Simulation summary

We ran hybrid DFT (HSE06) on B1 MgSe and found that its calculated band gap E_g is 2.66 eV. When MgSe (zincblende, F-43m) is measured, the band gap is 4.0 eV.
We ran M06-HF on ordered Sc0.25Al0.75N in Amm2 and found that its calculated band gap E_g is 9.73 eV.
When Ge3 S1 Te2 in Cm is calculated with LC-ωPBE, the calculated band gap E_g is 4.14 eV.
When MgZnPbSnS4 in P2/m is calculated with hybrid DFT (HSE06), the calculated band gap E_g is 0.43 eV.
When Br6 Mo1 in R-3 (at 8 GPa) is calculated with hybrid DFT (HSE06), the calculated band gap E_g is 0.19 eV.
We ran hybrid DFT (HSE06) on Fr1 Rb3 Se1 Te1 in I2_12_12_1 and found that its calculated band gap E_g is 2.33 eV.
We ran v2-sregTM on Ca3CdO4 in Pmmm and found that its calculated band gap E_g is 2.44 eV.
We ran DFT (PBEsol) on Ag1 I2 Tl1 in I4/mcm (at 2 GPa) and found that its calculated band gap E_g is 0.99 eV.